bare Si(100), with buckled dimers (p(2×2)), C atom (bonded to 3 H and C; one of 4 alike) of intact adsorbed Si(OEt)4, coverage 0.85 per nm² by r²SCAN ΔSCF on r²SCAN+rVV10 geometries (remark: not checked against measurements; at best metastable, as a reacted form is lower) -> core-level C 1s binding-energy shift (relative to C bonded to 3 H and C in gaseous Si(OEt)4) -0.24 eV, initial-state part of the C 1s shift (relative to C bonded to 3 H and C in gaseous Si(OEt)4) 1.33 eV, final-state (screening) part of the C 1s shift (relative to C bonded to 3 H and C in gaseous Si(OEt)4) -1.57 eV
gas-phase dissociative ionization e⁻ + GeF4(NHMe2) → GeF3(NHMe2) + F⁺ + 2 e⁻ by ωB97M-V//ωB97X-D3(BJ) (remark: not checked against measurements) -> thermochemical onset at 0 K 22.71 eV
SiO2 on Si(001), Si dangling bond (backed by three Si, a model of the Pb1 centre) with N in place of the Si (charge 0; 1.2 Å into the Si from the interface; nearest its centre are N at 0.0 Å, Si at 1.8 Å and Si at 1.8 Å) in a stack by PBEsol on HSE06 geometries (remark: atoms' shifts narrowly missed their lab check; one small model of the interface) -> initial-state contribution to the defect-induced Si 2p binding-energy shift ΔE_B of an individual atom 1.8 Å from the defect center (algebraically lower of 2 distinct shifts at that distance) 0.34 eV, initial-state contribution to the defect-induced Si 2p binding-energy shift ΔE_B, averaged over 2 atoms 1.8 Å from the defect center (algebraically higher of 2 distinct shifts at that distance) 0.82 eV, initial-state contribution to the defect-induced O 1s binding-energy shift ΔE_B, averaged over 2 atoms at a distance of 2.8 Å from the defect center -0.04 eV, defect-induced initial-state O 1s core-level shift for one atom 3.0 Å from the defect center -0.10 eV, defect-induced initial-state Si 2p core-level shift for one atom 3.2 Å from the defect center -0.15 eV, defect-induced initial-state Si 2p core-level shift for one atom 3.3 Å from the defect center -0.13 eV
gas-phase reaction of IrCl(CO)₂ with H₂O giving the oxidative-addition product IrH(OH)Cl(CO)₂ by transition-state theory with Eckart tunneling on r²SCAN-D4//ωB97X-D3(BJ) (remark: the same calculation in ωB97M-V missed its lab check on rates; may be far slower at low pressure) -> log₁₀ of the rate coefficient in cm³ molecule⁻¹ s⁻¹ at 100 °C in the high-pressure limit -16.2, log₁₀ of the rate coefficient in cm³ molecule⁻¹ s⁻¹ at 200 °C in the high-pressure limit -15.8, log₁₀ of the rate coefficient in cm³ molecule⁻¹ s⁻¹ at 300 °C in the high-pressure limit -15.4, log₁₀ of the rate coefficient in cm³ molecule⁻¹ s⁻¹ at 400 °C in the high-pressure limit -15.1
clean Ge(001)-2x1, Si top layer, reaction SiH3CH3(g) → SiH2CH3* + H* (dissociative adsorption) at the two atoms of one dimer (bare Si and bare Si), slab model with a 2.56 nm² lateral cell by transition-state theory on rev-vdW-DF2//r²SCAN+rVV10 (remark: r2SCAN+rVV10 missed its lab check on barriers) -> log10 of the reaction rate per free site in s⁻¹ from the gas at 1 Torr and 300 °C 2.6, log10 of the reaction rate per free site in s⁻¹ from the gas at 1 Torr and 400 °C 2.5, log10 of the reaction rate per free site in s⁻¹ from the gas at 1 Torr and 500 °C 2.4, log10 k_ads→TS (k in s⁻¹) at 300 °C 9.3, log10 k_ads→TS (k in s⁻¹) at 400 °C 9.8, log10 k_ads→TS (k in s⁻¹) at 500 °C 10.1
6-atom Ag cluster on the Pt(111) surface, adsorption only, no surface reaction by PBEsol (remark: the same calculation in r2SCAN+rVV10 missed its lab check) -> energy of the heaped or upright form less the flat-lying form 0.66 eV
Si(OEt)4 adsorbed on bare C54-TiSi2(001), coverage 0.64 per nm², intact by r²SCAN+rVV10 (remark: not checked against measurements; the thin slab distorts; the surface is metastable, as it has a lower form) -> E_ads (negative for stable adsorption) -1.95 eV
Mo(NH)(CO)₃ on β-Mo₂N(001) with both Mo and N atoms in the terminating layer by rev-vdW-DF2 -> Bader charge on the adsorbate (net) -1.99 e, ΔΦ_ads at an area of 1.08 nm² per adsorbate 0.73 eV, highest-frequency harmonic mode of the adsorbate 3363 1/cm
1 ML pseudomorphic Au/W(110) by r²SCAN+rVV10 (remark: the added element's arrangement is assumed) -> work function 5.00 eV
clean Mo(110) surface, Zn atom (bonded to 4 Mo of the surface) of the adsorbed product of the step ZnEt* → Zn* + Et* (earlier: ZnEt2 dissociates at its bond to Et), at a coverage of 0.89/nm² by r²SCAN on r²SCAN+rVV10 geometries (remark: the product may have lower forms) -> atoms-in-molecules (AIM) charge on Zn in the ground state -0.18 e, final-state Bader charge of Zn, including the core-hole charge -0.13 e, extra electrons in the adsorbate's Bader volumes with the core hole relative to the ground state (overestimate of charge transfer) 0.93
scandium on the Al sublattice at the Σ5 (310)[001] symmetric tilt grain boundary in L1₂-ordered Al₃Sc, number of solute atoms per unit GB area = 1.89 nm⁻² by LAK + Landauer transport (remark: the same calculation in r2SCAN missed its lab check on pure metals' clean boundaries; may not be converged) -> increase in resistance-area product over the clean boundary 0.17 fΩ m², areal resistance 1.98 fΩ m², mean electron reflectivity 53.3 %, G/A (Landauer) 0.2692 ×10¹⁵ S/m²
Al₂O₃ on the As-terminated (001) face of GaAs, As atom (bonded to 1 H at 1.55 Å and 2 Ga at 2.47 to 2.52 Å; 0.7 Å into the GaAs from the interface) in a stack by HSE06 (remark: one small model of the interface) -> arsenic partial atomic charge (IAO scheme, ground state) -0.08 e
OH⁻ attack on Ge(OH)₃-H in water leading to Ge–H cleavage, explicit solvation by 3 further H2O, 1 mol dm⁻³ etchant, by an associative mechanism by ωB97M-V/SMD//B3LYP-D4 (remark: this method missed its lab check) -> electronic energy of the pre-reaction complex with respect to the separated reactants -72.7 kJ/mol, electronic energy of TS1 (Ge–O bond formation and H transfer) relative to the separated reactants -33.6 kJ/mol, electronic energy change from the separated reactants to the first intermediate (adduct) -74.0 kJ/mol, ΔE_elec of the Ge–H bond-breaking transition state TS2 vs. separated reactants 34.5 kJ/mol, E_el(INT2, bond cleaved, new group on the center) − E_el(separated reactants) 20.7 kJ/mol, electronic energy change from the separated reactants to transition state 3 (hydrogen transfer) 24.1 kJ/mol
amorphous In-Ga-Zn oxide (In:Ga:Zn = 1:3:2), O atom (neighbours Ga at 1.84 Å (which has 4 O), Ga at 1.92 Å (3 O), In at 2.14 Å (5 O); 3.29 Å from the defect) at an O vacancy holding one H (charge -1; as H on metal; the missing O was bonded to 3 Ga; nearest metals Ga at 1.6 Å, Ga at 1.8 Å, Ga at 2.1 Å, Ga at 3.4 Å and Ga at 3.6 Å) by r²SCAN (remark: not checked against measurements; a learned potential made the glass; metals trap two of the electrons, and in HSE06 such forms are almost never as stable as charge +1; without the cell's charged background, about 0.2 eV higher per unit of positive charge; with the core hole its sign may differ) -> initial-state chemical shift of the O 1s binding energy from its mean in the defect-free film -0.23 eV, initial-state chemical shift of the O 1s XPS binding energy from the same atom's defect-free value -0.39 eV
elementary step Ta(CH₃O)₃N* → Ta(CH₃O)₃* + N* over the nitrogen-terminated (101̄1) facet of ε-phase TaN by r²SCAN+rVV10//rev-vdW-DF2 (remark: this method puts whole depositions too far uphill) -> Δ_rE for separately adsorbed species 0.89 eV
Ce-doped polar orthorhombic HfO₂ (Pca2₁) with Ce on 6.25% of cation sites, biaxially strained (-2%) (111) film, one Hf₃₀Ce₂O₆₄ special quasi-random supercell, monodomain state, direction 1 the long axis and direction 3 the polar axis, with P measured from fluorite by r²SCAN+rVV10 (remark: not checked against measurements) -> substrate-clamped piezoelectric constant d33,f in the out-of-plane direction -3.16 pm/V
H-adsorbed β-Ga₂O₃(010) (rearranged, initially bare, 7.3 atoms/nm²), periodic surface cell, 1.37 nm² in area by HSE06//r²SCAN+rVV10 (remark: a rebuilt layer, which a real surface needn't reach) -> valence band maximum of the slab's upper half relative to vacuum -7.17 eV, CBM of the slab's upper half vs. vacuum -2.38 eV
wurtzite AlN with Zn on 25% of the cation sites and Ti on 25% of the cation sites, stress-free, one quasi-random Al24Zn12Ti12N48 cell, uniform polarization reversal through the layered hexagonal structure by PBEsol (remark: the same calculation in r2SCAN+rVV10 missed its lab check; real films switch at far lower fields) -> forward-switching intrinsic E_c, from the steepest gradient of the energy–polarization path 13.1 MV/cm, intrinsic coercive field for backward switching, from the steepest slope of the energy path 12.1 MV/cm
α-cristobalite SiO₂(101) with single silanols (one OH per surface Si) at 4.9 per nm², reaction Sn-O-H* + HfCl4 → Sn-O-HfCl3* + HCl (next cycle's ligand exchange; following O-H* + SnCl4 → O-SnCl3* + HCl and then O-SnCl3* + H2O → O-SnCl2(OH)* + HCl and then O-SnCl2(OH)* + H2O → O-SnCl(OH)2* + HCl and then O-SnCl(OH)2* + H2O → O-Sn(OH)3* + HCl; the grafted Sn is bonded to one O and one OH of the surface), slab model with a 1.63 nm² lateral cell by r²SCAN+rVV10 -> Bader charge of reacting O (TS) -1.27 e, Bader charge of reacting H (TS) 0.39 e, Bader charge of reacting Hf (TS) 2.55 e, Bader charge of reacting Cl (TS) -0.36 e
amorphous In-Ga oxide (In:Ga = 3:1), O atom (neighbours Ga at 1.84 Å (which has 4 O), In at 2.08 Å (5 O), In at 2.13 Å (5 O); 2.16 Å from the defect) at an O vacancy (charge +2; the missing O was bonded to 4 In; nearest metals In at 2.3 Å, In at 2.3 Å, In at 2.5 Å, In at 3.0 Å and In at 3.2 Å) by r²SCAN (remark: not checked against measurements; a learned potential made the glass; includes a lasting rearrangement of the glass; without the cell's charged background, about 0.2 eV higher per unit of positive charge; with the core hole its sign may differ) -> initial-state chemical shift of the O 1s binding energy from its mean in the defect-free film 0.71 eV, initial-state chemical shift of the O 1s XPS binding energy from the same atom's defect-free value 0.77 eV
Si at the Σ9 (114)[1-10] symmetric tilt grain boundary in fcc Ir, one solute atom per 1.25 nm² by RPBE (remark: the same calculation in r2SCAN missed its lab check) -> lowest segregation energy, referenced to a substitutional site in bulk Ir (negative values favour segregation) -0.87 eV
Pca2_1 HfO₂:(Y,Ti) with 6.25% Y and 3.12% Ti on the cation sublattice and 1.56% charge-compensating V_O on the O sublattice, cell relaxed to zero stress, single Hf₂₉Y₂TiO₆₃ SQS, all units switched together through Pbcm, oxygen penetrating the cation planes by LDA (remark: not checked against measurements) -> polarisation switching barrier 153.6 meV per formula unit, energy difference between the reversed and initial states at fixed dopant positions 5.5 meV per formula unit, half of the polarisation reversal 2P_s along the c-axis 67.7 μC cm⁻²
the reaction CH3CHCHC* → CH2CHCHC* + H* on Si-terminated TiSi(210) (axes b < c < a) by r²SCAN+rVV10//rev-vdW-DF2 (remark: not checked against measurements) -> Δ_rE for separately adsorbed species 0.46 eV
aqueous cleavage of the Ge-Ge bond of Ge(GeH3)(OH)2-GeH3 (a cluster model of germanium) by HF with acetic acid, with 3 extra water molecules treated explicitly, 1 mol L⁻¹ preassembled etchant, via an associative pathway by ωB97M-V/C-PCM//B3LYP-D4 (remark: this method missed its lab check) -> product-complex free energy at 25 °C, referenced to the free reactants -6.2 kJ/mol